Relaxed structures from a DFT study of these cases:
- an O vacancy with added H near the interface of HfO2/SiO2 on Si(001) (model 2)
- an O vacancy near the interface of HfO2/SiO2 on Si(001) (model 2)

They can include metastable forms and reference structures, such as a clean host or a free molecule. Learned potentials proposed many of the starting structures, and made any amorphous part.

A periodic cell (H5Hf33O129Si122, net moment 1 μB), relaxed in HSE06:
289
Lattice="10.8885 0 0 0 10.8885 0 -0.2638 -0.329 39.0348" pbc="T T T"
O 7.955 7.982 0.212
O 2.735 8.074 0.281
O 2.67 2.58 0.373
Si 1.649 6.899 0.613
Si 9.021 9.174 0.569
Si 1.58 1.428 0.742
Si 7.359 1.629 0.654
Si 8.971 3.437 0.742
Si 6.839 6.882 0.682
Si 3.751 3.715 0.812
Si 3.842 9.192 0.75
Si 10.774 8.025 1.747
Si 5.467 2.524 1.863
Si 8.024 5.241 1.916
Si 10.773 2.53 1.967
Si 2.671 10.73 2.047
Si 2.62 5.315 2.078
Si 5.367 8.034 2.085
Si 8.094 10.758 2.051
Si 9.461 6.639 3.203
Si 4.094 1.207 3.315
Si 1.206 3.943 3.346
Si 6.694 3.92 3.327
Si 1.216 9.342 3.267
Si 9.52 1.148 3.395
Si 4.023 6.632 3.41
Si 6.697 9.434 3.403
Si 2.664 2.577 4.632
Si 8.113 8.002 4.626
Si 8.097 2.556 4.66
Si 5.364 5.252 4.731
Si 10.76 5.315 4.677
Si 2.602 8.013 4.662
Si 10.841 10.677 4.732
Si 5.347 10.757 4.763
Si 1.328 1.195 6.015
Si 9.428 3.93 6.034
Si 1.262 6.649 6.03
Si 6.75 6.645 6.016
Si 3.96 9.366 6.05
Si 6.74 1.227 6.061
Si 3.986 3.912 6.066
Si 9.444 9.336 6.056
Si 5.375 2.572 7.419
Si 10.829 2.559 7.35
Si 2.623 5.296 7.393
Si 8.08 5.288 7.398
Si 5.358 7.994 7.364
Si 10.808 7.987 7.412
Si 2.635 10.734 7.419
Si 8.081 10.725 7.393
Si 9.462 1.207 8.721
Si 1.273 3.921 8.738
Si 6.71 9.352 8.733
Si 4.015 1.197 8.755
Si 6.734 3.944 8.78
Si 9.438 6.633 8.763
Si 3.997 6.652 8.75
Si 1.268 9.362 8.766
Si 2.656 2.577 10.082
Si 8.138 2.58 10.105
Si 5.357 5.304 10.119
Si 10.786 5.258 10.103
Si 2.65 8.022 10.126
Si 8.077 8.008 10.102
Si 5.358 10.704 10.096
Si 10.761 10.704 10.094
Si 1.264 1.19 11.366
Si 6.768 1.171 11.386
Si 1.246 6.637 11.426
Si 4.021 3.919 11.466
Si 9.473 3.929 11.538
Si 6.719 6.672 11.476
Si 4.011 9.384 11.511
Si 9.401 9.364 11.5
Si 5.445 2.51 12.735
Si 2.584 -0.103 12.774
Si -0.001 2.498 12.811
Si 2.617 5.3 12.766
Si 10.777 7.977 12.814
Si 8.051 5.311 12.855
Si 5.411 8.049 12.877
Si 8.025 10.739 12.858
Si 3.992 1.26 14.082
Si 3.987 6.655 14.113
Si 1.248 9.385 14.119
Si 9.464 1.176 14.159
Si 1.389 3.85 14.165
Si 6.72 3.865 14.173
Si 9.383 6.69 14.245
Si 6.663 9.465 14.351
Si 4.946 4.897 15.293
Si 10.588 4.968 15.287
Si 3.365 3.122 15.387
Si 2.813 8.221 15.403
Si 8.361 2.757 15.486
Si 10.584 10.494 15.483
Si 8.289 8.329 15.635
Si 4.901 10.588 15.581
O 9.451 3.926 15.801
O 3.874 9.355 15.943
O 9.474 9.395 16.028
O 0.503 5.371 16.621
H 0.329 0.213 16.683
H 5.271 5.216 16.713
O 2.084 7.519 16.678
O 5.11 0.503 17.001
O 7.963 2.157 16.954
O 3.662 2.712 16.973
O 7.624 7.89 17.089
Si 1.196 6.474 17.511
Si 4.618 1.781 17.893
O -0.006 7.277 18.222
H 7.376 10.13 18.273
Si 7.572 2.77 18.432
O 2.119 5.602 18.529
Si 7.49 8.69 18.505
O 5.97 2.39 18.571
O 3.604 1.482 19.148
O 3.626 7.569 19.117
O 6.215 8.18 19.403
O 8.791 8.372 19.437
O 4.35 10.004 19.46
O 8.612 2.193 19.567
Si 10.309 7.799 19.621
Si 3.007 6.2 19.72
Si 4.705 8.499 19.884
Si 3.665 0.33 20.246
O 4.233 5.304 20.217
O 0.51 8.722 20.307
O 10.535 3.81 20.602
O 9.971 6.521 20.613
Si 9.667 2.44 20.819
O 2.223 -0.152 20.891
O 6.833 5.707 20.852
O 10.717 1.152 20.958
O 1.968 6.504 20.95
Si 5.404 5.131 21.318
O 4.241 8.337 21.443
O 4.53 0.707 21.543
O 5.455 3.57 21.684
Hf 1.923 8.489 21.724
O 6.94 10.435 21.7
Hf 8.275 6.678 21.751
Si 1.013 0.536 21.869
Hf 0.275 5.238 21.872
O 8.802 2.46 22.197
O 9.1 8.64 22.242
Si 5.676 0.21 22.521
O 6.823 7.948 22.652
Si 7.691 9.353 22.662
O 0.675 10.017 22.662
O 5.069 5.776 22.819
O 1.667 1.574 22.874
O 9.224 5.434 22.879
O 0.564 7.365 23.003
O 0.019 3.698 23.096
O 2.054 5.01 23.188
O 6.103 1.48 23.447
O 2.906 8.182 23.523
Hf 5.402 3.496 23.625
Hf 4.915 7.728 23.639
O 5.385 9.98 23.688
Hf 9.131 3.347 23.938
Hf 10.367 8.883 24.044
O 8.123 10.074 24.044
Hf 1.636 3.152 24.123
O 3.692 2.752 24.329
O 7.194 3.978 24.268
Hf 1.958 6.57 24.503
O 8.952 7.751 24.994
Hf 6.707 0.389 25.223
O -0.107 2.412 25.228
O 3.816 6.575 25.204
O 8.279 1.869 25.282
O 6.148 7.512 25.3
O 0.638 5.25 25.391
O 0.078 10.269 25.423
O 0.648 7.846 25.632
O 5.212 4.369 25.855
O 9.09 4.486 25.919
O 5.833 1.961 26.111
O 2.064 3.359 26.139
Hf 9.96 6.349 26.136
Hf 9.82 0.842 26.299
Hf 3.931 2.736 26.43
Hf 7.172 3.599 26.391
Hf 7.496 8.557 26.46
O 5.731 10.044 26.454
O 8.232 10.477 26.523
Hf 5.166 6.288 26.772
Hf 0.237 3.717 27.029
O 3.098 8.793 27.244
Hf 1.201 9.421 27.171
O 3.353 0.968 27.274
O 6.837 5.223 27.535
O 8.958 7.553 27.498
O 9.749 2.33 27.694
O 0.069 0.054 27.892
O 10.686 5.543 27.878
O 6.265 7.767 27.852
Hf 4.502 10.118 28.14
O 7.232 2.789 28.299
O 3.881 3.493 28.336
O 3.827 6.2 28.268
O 1.131 2.715 28.529
O 0.748 8.001 28.485
O 6.476 10.112 29.083
Hf 2.905 1.884 29.188
O 2.325 10.037 29.219
Hf 9.925 7.111 29.309
Hf 2.722 7.723 29.29
O 4.622 0.832 29.436
Hf 10.521 1.378 29.455
Hf 7.169 4.484 29.523
Hf 6.615 1.267 29.58
O 8.623 0.761 29.655
O 4.466 8.613 29.653
O 8.866 5.443 29.774
Hf 6.411 8.126 29.887
Hf 4.134 4.782 30.021
O 5.938 6.024 29.997
O 8.549 8.42 30.093
O 5.658 3.195 30.27
O 1.508 1.25 30.502
O 2.722 6.045 30.541
O 2.904 3.272 30.821
O 10.507 10.483 30.817
O 10.501 2.844 31.043
O -0.16 6.422 31.014
O 1.81 8.225 31.108
Hf 1.635 10.193 31.203
Hf 8.528 10.31 31.261
O 7.852 3.787 31.368
O 7.013 1.102 31.516
Hf 9.697 4.706 31.585
O 6.78 9.182 31.686
Hf 1.385 2.725 32.032
O 4.957 4.752 32.146
O 3.375 10.387 32.088
Hf 6.145 2.873 32.323
Hf 1.549 6.524 32.27
O 0.799 4.576 32.497
O 5.367 7.434 32.632
O 1.144 0.756 32.928
O 4.686 1.623 32.881
Si 6.182 8.745 33.141
Si 4.745 6.011 33.177
O 8.858 10.339 33.234
Si 4.196 0.154 33.297
O 9.009 5.359 33.299
O 3.179 6.23 33.379
O 0.577 7.589 33.616
O 5.317 9.959 33.761
O 6.562 3.326 34.189
O 7.399 8.437 34.173
Si 1.682 0.938 34.445
O 1.597 2.63 34.405
O 5.616 5.764 34.502
O 3.17 0.368 34.577
Si 8.549 9.535 34.605
Si 9.244 5.14 34.868
O 10.197 3.816 35.028
Si 0.031 7.64 35.114
Si 6.399 4.542 35.213
O 9.911 8.903 35.233
O 10.026 6.364 35.541
Si 0.806 3.571 35.551
O 0.768 0.406 35.651
O 7.878 4.969 35.701
O 1.631 4.908 35.788
O 7.907 10.397 35.837
O 1.323 7.545 36.128
O 5.487 4.261 36.515
Si 1.93 6.175 36.769
O 0.738 2.665 36.884
Si 0.242 1.126 37.015
O 3.546 6.184 36.954
O 9.533 1.072 37.114
Si 8.354 -0.024 37.312
Si 4.688 5.189 37.56
O 7.13 0.679 38.136
O 1.15 5.891 38.176
O 8.987 9.642 38.191
O 0.869 0.457 38.336
H 9.079 3.492 38.391
O 5.761 6.063 38.396
O 3.947 4.12 38.492
H 4.203 9.454 38.574

A periodic cell (H5Hf33O129Si122, charge -1), relaxed in HSE06:
289
Lattice="10.8885 0 0 0 10.8885 0 -0.2638 -0.329 39.0348" pbc="T T T"
O 7.974 7.986 0.217
O 2.755 8.082 0.292
O 2.691 2.584 0.379
Si 1.668 6.907 0.623
Si 9.039 9.179 0.574
Si 7.378 1.634 0.659
Si 8.991 3.444 0.744
Si 6.852 6.888 0.68
Si 1.597 1.436 0.752
Si 3.765 3.724 0.824
Si 3.862 9.201 0.757
Si 10.794 8.035 1.754
Si 5.488 2.534 1.867
Si 8.043 5.249 1.915
Si 10.793 2.543 1.974
Si 2.638 5.324 2.091
Si 5.389 8.043 2.089
Si 2.693 10.741 2.054
Si 8.116 10.765 2.057
Si 9.48 6.647 3.206
Si 4.117 1.217 3.32
Si 6.717 3.929 3.33
Si 1.239 9.351 3.273
Si 9.543 1.157 3.4
Si 1.226 3.953 3.357
Si 4.047 6.642 3.415
Si 6.72 9.443 3.409
Si 2.689 2.589 4.638
Si 8.138 8.013 4.632
Si 8.122 2.567 4.662
Si 5.391 5.264 4.735
Si 10.782 5.328 4.684
Si 2.629 8.025 4.666
Si -0.021 10.689 4.736
Si 5.373 10.768 4.768
Si 1.355 1.206 6.021
Si 9.452 3.941 6.039
Si 1.289 6.663 6.034
Si 6.777 6.656 6.021
Si 6.768 1.239 6.064
Si 4.013 3.924 6.07
Si 9.473 9.348 6.06
Si 3.986 9.378 6.053
Si -0.032 2.572 7.354
Si 5.406 2.587 7.423
Si 2.652 5.31 7.395
Si 8.108 5.301 7.403
Si -0.047 8.004 7.417
Si 5.387 8.008 7.367
Si 2.666 10.747 7.423
Si 8.113 10.739 7.395
Si 9.493 1.221 8.727
Si 1.303 3.935 8.739
Si 6.745 9.365 8.734
Si 4.048 1.21 8.756
Si 6.764 3.956 8.786
Si 9.474 6.646 8.761
Si 4.026 6.667 8.753
Si 1.301 9.379 8.775
Si 2.689 2.589 10.08
Si 8.171 2.595 10.113
Si -0.069 5.273 10.104
Si 5.389 5.322 10.119
Si 2.685 8.038 10.134
Si 8.119 8.023 10.098
Si 5.397 10.721 10.095
Si 10.795 10.723 10.104
Si 1.299 1.213 11.375
Si 6.806 1.18 11.394
Si 1.276 6.654 11.43
Si 4.053 3.932 11.46
Si 9.509 3.946 11.542
Si 6.763 6.687 11.468
Si 4.057 9.401 11.511
Si 9.437 9.377 11.505
Si 5.477 2.527 12.731
Si 2.628 -0.085 12.77
Si 0.04 2.529 12.825
Si 2.654 5.314 12.76
Si -0.085 7.986 12.823
Si 8.086 5.329 12.855
Si 5.48 8.079 12.869
Si 8.064 10.746 12.868
Si 4.031 1.278 14.082
Si 4.057 6.667 14.067
Si 1.297 9.395 14.105
Si 9.509 1.189 14.155
Si 1.425 3.891 14.187
Si 6.758 3.875 14.168
Si 9.39 6.718 14.258
Si 6.725 9.472 14.381
Si 4.987 4.916 15.283
Si 10.6 5.004 15.294
Si 3.401 3.144 15.39
Si 2.889 8.225 15.352
Si 8.394 2.757 15.486
Si 10.642 10.508 15.472
Si 4.956 10.604 15.573
Si 8.324 8.337 15.722
O 9.488 3.925 15.779
O 3.923 9.369 15.905
O 9.55 9.397 15.979
O 2.221 7.444 16.602
H 0.392 0.235 16.665
H 5.31 5.256 16.696
O 0.441 5.447 16.654
O 7.985 2.17 16.946
O 5.119 0.532 16.98
O 3.676 2.737 16.974
O 7.721 7.913 17.168
Si 1.222 6.549 17.477
Si 4.634 1.794 17.889
O 0.104 7.547 18.071
Si 7.579 2.757 18.422
H 7.7 4.219 18.42
O 5.975 2.425 18.549
O 2.059 5.659 18.542
Si 7.519 9.045 18.496
O 3.62 1.458 19.127
O 3.796 7.444 19.102
O 4.277 9.938 19.439
Si 10.382 7.865 19.52
O 8.796 8.301 19.528
O 8.574 2.18 19.58
O 6.326 8.249 19.552
Si 3.016 6.171 19.725
Si 4.774 8.469 19.892
Si 3.671 0.301 20.223
O 4.12 5.13 20.235
O 10.103 6.479 20.343
O 0.541 8.767 20.302
O 10.53 3.701 20.69
O 6.721 5.703 20.695
Si 9.65 2.339 20.814
O 2.234 -0.132 20.911
O 10.681 1.037 20.866
O 2.006 6.559 20.947
Hf 8.185 6.9 21.237
Si 5.374 5.056 21.258
O 4.212 8.332 21.439
O 4.552 0.699 21.502
O 5.519 3.512 21.681
Hf 1.961 8.491 21.702
Si 0.973 0.514 21.836
Hf 0.106 5.293 21.824
O 6.961 10.513 21.861
O 8.841 2.283 22.229
O 9.06 8.756 22.297
O 9.098 5.729 22.471
O 6.766 7.928 22.529
Si 5.611 0.214 22.578
O 0.698 10.014 22.683
O 1.49 1.665 22.809
O 5.034 5.698 22.776
Si 7.604 9.317 22.75
O 0.565 7.341 22.974
O 1.979 4.977 23.145
O 10.675 3.954 23.305
O 2.891 8.141 23.522
O 5.95 1.469 23.562
Hf 5.329 3.572 23.617
Hf 4.896 7.7 23.58
O 5.244 9.939 23.674
Hf 9.019 3.141 23.981
Hf 10.369 8.782 23.965
Hf 1.497 3.186 24.109
O 3.606 2.838 24.319
O 7.158 3.902 24.293
O 7.847 9.846 24.269
Hf 1.956 6.511 24.463
O 8.981 7.632 24.948
O 10.66 2.298 25.194
O 3.802 6.518 25.181
O 6.121 7.479 25.242
Hf 6.548 0.346 25.313
O 8.171 1.764 25.353
O -0.047 10.167 25.414
O 0.708 5.188 25.468
O 0.656 7.773 25.617
O 5.18 4.354 25.86
O 9.069 4.411 25.929
O 1.935 3.165 26.135
Hf 9.972 6.266 26.121
Hf 9.738 0.742 26.332
O 5.753 1.934 26.258
Hf 7.558 8.508 26.321
Hf 3.855 2.743 26.413
Hf 7.112 3.558 26.422
O 5.571 10.014 26.484
O 8.125 10.441 26.638
Hf 5.16 6.295 26.75
Hf 0.167 3.637 27.043
Hf 1.117 9.321 27.102
O 3.022 8.81 27.245
O 3.3 0.99 27.323
O 9.004 7.538 27.441
O 6.798 5.193 27.545
O 9.713 2.239 27.71
O 6.343 7.745 27.784
O 0.052 -0.022 27.892
O 10.632 5.473 27.897
Hf 4.413 10.149 28.18
O 7.244 2.784 28.34
O 3.812 3.536 28.315
O 3.821 6.227 28.258
O 0.734 7.951 28.489
O 1.066 2.706 28.579
O 6.422 10.132 29.094
Hf 2.882 1.925 29.201
Hf 9.908 7.073 29.285
Hf 2.696 7.738 29.3
O 2.348 9.993 29.3
O 4.579 0.859 29.485
Hf 10.514 1.322 29.467
Hf 7.139 4.481 29.535
Hf 6.586 1.258 29.592
O 4.473 8.582 29.618
O 8.603 0.739 29.692
O 8.828 5.437 29.797
Hf 6.428 8.14 29.794
Hf 4.117 4.814 30.001
O 5.916 6.038 29.99
O 8.56 8.426 30.05
O 5.615 3.211 30.267
O 1.51 1.232 30.519
O 2.708 6.054 30.548
O 2.872 3.304 30.827
O 10.501 10.464 30.841
O -0.172 6.385 31.001
O 10.479 2.812 31.059
O 1.776 8.207 31.135
Hf 1.64 10.175 31.232
Hf 8.519 10.279 31.259
O 7.82 3.773 31.383
O 6.961 1.096 31.53
Hf 9.676 4.677 31.585
O 6.79 9.112 31.676
Hf 1.371 2.714 32.035
O 3.373 10.334 32.137
O 4.947 4.769 32.153
Hf 6.104 2.876 32.318
Hf 1.523 6.499 32.27
O 0.767 4.555 32.514
O 5.29 7.457 32.715
O 4.622 1.641 32.869
O 1.155 0.753 32.954
Si 6.173 8.742 33.141
Si 4.708 6.007 33.203
O 8.842 10.329 33.241
Si 4.198 0.156 33.307
O 9.001 5.336 33.308
O 3.135 6.182 33.404
O 0.547 7.562 33.622
O 5.369 10.007 33.752
O 6.528 3.3 34.197
O 7.385 8.426 34.185
O 1.606 2.626 34.433
Si 1.7 0.936 34.465
O 5.586 5.74 34.524
O 3.186 0.363 34.606
Si 8.535 9.524 34.608
Si 9.234 5.122 34.875
O 10.194 3.804 35.053
Si 0.01 7.623 35.12
Si 6.381 4.518 35.216
O 9.896 8.891 35.243
Si 0.806 3.564 35.566
O 10.005 6.349 35.558
O 0.785 0.401 35.673
O 7.864 4.942 35.701
O 1.627 4.902 35.809
O 7.905 10.391 35.846
O 1.307 7.538 36.133
O 5.486 4.247 36.537
Si 1.93 6.176 36.773
O 0.741 2.663 36.906
Si 0.251 1.123 37.027
O 3.548 6.19 36.956
O 9.541 1.068 37.121
Si 8.361 -0.027 37.314
Si 4.692 5.198 37.563
O 7.142 0.679 38.145
O 1.163 5.898 38.191
O 9.001 9.643 38.197
O 0.875 0.458 38.355
H 9.102 3.496 38.394
O 5.769 6.077 38.394
O 3.95 4.145 38.512
H 4.221 9.461 38.578

A periodic cell (H5Hf33O129Si122, charge -1), relaxed in HSE06:
289
Lattice="10.8885 0 0 0 10.8885 0 -0.2638 -0.329 39.0348" pbc="T T T"
O 7.954 7.979 0.232
O 2.733 8.074 0.311
O 2.672 2.578 0.396
Si 1.645 6.9 0.639
Si 9.018 9.173 0.584
Si 7.359 1.626 0.674
Si 6.836 6.88 0.704
Si 1.581 1.426 0.762
Si 8.971 3.433 0.763
Si 3.751 3.716 0.829
Si 3.843 9.189 0.776
Si 10.769 8.024 1.768
Si 5.465 2.52 1.88
Si 8.022 5.236 1.935
Si 10.773 2.524 1.987
Si 2.617 5.311 2.098
Si 5.367 8.028 2.11
Si 2.669 10.727 2.068
Si 8.091 10.752 2.07
Si 9.458 6.632 3.222
Si 4.094 1.202 3.333
Si 6.693 3.912 3.346
Si 1.214 9.336 3.287
Si 9.519 1.138 3.413
Si 1.206 3.935 3.366
Si 4.022 6.624 3.431
Si 6.698 9.427 3.426
Si 8.111 7.99 4.649
Si 8.094 2.544 4.677
Si 2.662 2.567 4.652
Si 10.756 5.305 4.695
Si 2.599 8.003 4.681
Si 5.361 5.24 4.75
Si 5.343 10.748 4.782
Si 10.838 10.666 4.753
Si 1.327 1.182 6.034
Si 1.258 6.638 6.048
Si 6.747 6.629 6.037
Si 6.738 1.215 6.079
Si 3.984 3.899 6.086
Si 9.425 3.916 6.051
Si 9.443 9.322 6.078
Si 3.956 9.354 6.068
Si 10.824 2.543 7.367
Si 5.372 2.557 7.439
Si 2.616 5.281 7.408
Si 8.075 5.267 7.418
Si 5.352 7.978 7.38
Si 10.805 7.971 7.435
Si 2.631 10.718 7.439
Si 8.076 10.709 7.411
Si 9.458 1.189 8.738
Si 4.014 1.18 8.774
Si 1.268 3.904 8.753
Si 6.731 3.92 8.804
Si 3.989 6.637 8.765
Si 9.435 6.611 8.78
Si 1.266 9.347 8.79
Si 6.705 9.333 8.751
Si 8.133 2.548 10.131
Si 2.65 2.558 10.095
Si 10.78 5.234 10.121
Si 5.347 5.286 10.129
Si 2.647 8.002 10.149
Si 8.071 7.982 10.116
Si 5.353 10.682 10.114
Si 10.752 10.686 10.114
Si 6.77 1.127 11.417
Si 1.258 1.175 11.381
Si 1.237 6.617 11.443
Si 4.015 3.899 11.477
Si 6.706 6.65 11.487
Si 9.394 9.335 11.515
Si 4.01 9.364 11.535
Si 9.468 3.901 11.557
Si 5.437 2.482 12.738
Si -0.003 2.474 12.839
Si 2.613 5.283 12.778
Si 10.76 7.949 12.832
Si 2.569 10.762 12.787
Si 8.034 5.284 12.857
Si 5.421 8.036 12.902
Si 8.014 10.675 12.898
Si 3.989 1.23 14.082
Si 3.986 6.647 14.113
Si 1.232 9.361 14.133
Si 9.469 1.115 14.165
Si 1.384 3.847 14.187
Si 6.717 3.826 14.175
Si 9.336 6.679 14.248
Si 6.676 9.397 14.434
Si 4.954 4.889 15.276
Si 10.546 4.965 15.26
Si 3.377 3.118 15.359
Si 2.81 8.21 15.409
Si 8.364 2.693 15.474
Si 10.559 10.433 15.525
Si 4.915 10.568 15.591
O 9.446 3.874 15.741
Si 8.272 8.236 15.79
O 3.861 9.355 15.946
O 9.463 9.328 16.059
O 0.337 5.454 16.618
O 2.06 7.487 16.648
H 0.31 0.168 16.711
H 5.269 5.198 16.698
O 8.019 2.088 16.944
O 3.714 2.73 16.93
O 5.175 0.528 16.969
O 7.676 7.689 17.204
Si 1.137 6.485 17.506
Si 4.686 1.816 17.852
H 7.82 4.195 18.349
O 0.043 7.349 18.277
Si 7.638 2.741 18.403
O 2.044 5.514 18.435
O 6.023 2.458 18.509
O 3.841 7.248 18.882
Si 7.596 7.756 18.898
O 3.676 1.518 19.088
O 3.911 9.891 19.088
O 6.154 8.559 19.204
O 8.926 8.722 19.271
O 8.599 2.135 19.573
Si 2.997 6.062 19.604
Si 10.309 7.952 19.639
Si 4.592 8.503 19.57
Si 3.618 0.257 20.055
O 4.044 4.981 20.136
O 0.564 8.803 20.333
O 10.427 3.826 20.567
O 9.929 6.661 20.624
O 2.204 -0.013 20.806
Si 9.623 2.422 20.84
O 6.662 5.071 20.767
O 1.971 6.498 20.813
O 10.699 1.173 21.07
O 4.063 8.396 21.113
O 4.687 0.435 21.243
Si 5.151 4.836 21.299
Hf 7.985 6.333 21.345
Hf 2.035 8.449 21.627
O 5.048 3.32 21.81
Hf 0.202 5.275 21.825
O 7 10.223 21.768
Si 1.074 0.563 21.882
O 8.706 2.464 22.195
Si 5.59 -0.176 22.397
O 7.003 7.701 22.495
O 9.277 9.05 22.508
O 4.948 5.834 22.57
O 9.156 5.356 22.699
O 0.915 10.015 22.699
Si 7.72 9.168 22.758
O 1.713 1.603 22.903
O -0.004 3.677 23.038
O 0.596 7.279 22.988
O 2.036 4.979 23.139
O 5.976 1.052 23.437
O 2.943 7.963 23.405
O 5.015 9.573 23.354
Hf 5.442 2.978 23.649
Hf 4.943 7.555 23.612
Hf 9.091 3.464 23.862
Hf 10.611 8.848 23.978
Hf 1.606 3.187 24.119
O 7.074 3.956 24.201
O 7.485 9.696 24.285
O 3.648 2.82 24.401
Hf 2.005 6.493 24.473
O 9.092 7.801 24.955
Hf 6.792 0.438 25.329
O 8.307 1.899 25.27
O -0.081 2.452 25.257
O 0.596 5.21 25.328
O 3.839 6.563 25.252
O 6.204 7.413 25.268
O 0.137 10.274 25.436
O 0.778 7.805 25.671
O 5.774 2.102 25.835
O 9.033 4.56 25.836
O 5.207 4.445 26.083
Hf 9.999 6.378 26.098
O 2.075 3.455 26.17
Hf 9.893 0.881 26.297
Hf 7.578 8.57 26.283
Hf 7.159 3.703 26.354
Hf 3.924 2.856 26.488
O 5.709 10.182 26.496
O 8.32 10.502 26.522
Hf 5.196 6.362 26.821
Hf 0.249 3.741 27.036
Hf 1.209 9.409 27.155
O 3.416 1.072 27.348
O 3.12 8.877 27.27
O 9.006 7.604 27.45
O 6.95 5.316 27.554
O 9.754 2.362 27.708
O 6.335 7.875 27.793
O 0.117 0.086 27.898
O 10.695 5.565 27.856
O 7.137 2.804 28.224
Hf 4.5 10.202 28.183
O 3.851 6.285 28.333
O 3.858 3.587 28.418
O 1.145 2.745 28.543
O 0.784 8.023 28.521
O 6.499 10.202 29.111
Hf 2.934 1.966 29.25
Hf 9.942 7.135 29.273
Hf 2.752 7.798 29.343
O 2.362 10.066 29.287
O 4.628 0.887 29.524
Hf 10.549 1.41 29.459
Hf 7.183 4.528 29.491
Hf 6.623 1.322 29.611
O 8.638 0.837 29.688
O 4.519 8.665 29.666
O 8.887 5.47 29.768
Hf 6.477 8.194 29.805
O 5.983 6.078 29.988
Hf 4.157 4.865 30.065
O 8.595 8.479 30.063
O 5.677 3.259 30.287
O 1.524 1.305 30.535
O 2.741 6.112 30.594
O 10.52 10.535 30.834
O 2.91 3.346 30.886
O 10.517 2.896 31.047
O -0.146 6.46 31.007
O 1.824 8.276 31.168
Hf 1.653 10.242 31.235
Hf 8.544 10.352 31.264
O 7.871 3.821 31.355
O 7.022 1.147 31.554
Hf 9.703 4.747 31.584
O 6.818 9.172 31.682
Hf 1.385 2.774 32.059
O 3.395 10.444 32.118
O 4.989 4.827 32.171
Hf 6.171 2.932 32.331
Hf 1.544 6.56 32.292
O 0.782 4.619 32.535
O 5.313 7.506 32.715
O 4.691 1.702 32.897
O 1.155 0.797 32.96
Si 6.192 8.793 33.141
Si 4.731 6.062 33.222
O 8.871 10.367 33.247
Si 4.226 0.224 33.308
O 9.006 5.381 33.314
O 3.158 6.23 33.424
O 0.578 7.631 33.645
O 5.375 10.05 33.75
O 6.584 3.371 34.205
O 7.402 8.469 34.184
O 1.6 2.664 34.442
Si 1.707 0.974 34.468
O 5.602 5.8 34.548
O 3.202 0.423 34.599
Si 8.552 9.562 34.612
Si 9.24 5.169 34.881
O 10.185 3.84 35.063
Si 0.029 7.67 35.138
Si 6.402 4.577 35.234
O 9.907 8.932 35.264
Si 0.795 3.593 35.58
O 10.028 6.389 35.557
O 0.797 0.427 35.675
O 7.877 5.014 35.727
O 1.622 4.928 35.82
O 7.907 10.419 35.85
O 1.318 7.568 36.162
O 5.492 4.272 36.537
Si 1.922 6.195 36.793
O 0.729 2.683 36.914
Si 0.252 1.137 37.032
O 3.54 6.195 36.986
O 9.543 1.071 37.137
Si 8.358 -0.019 37.326
Si 4.683 5.195 37.578
O 7.136 0.683 38.155
O 1.142 5.902 38.201
O 8.982 9.641 38.208
O 0.876 0.461 38.354
H 9.079 3.486 38.412
O 5.752 6.067 38.422
O 3.945 4.119 38.507
H 4.205 9.449 38.599
